With PBE, we obtain for GeSc₂Te₄ (space group I4̄m2, no. 119) (remark: without LO-TO splitting) a top optical phonon of 211 cm-1.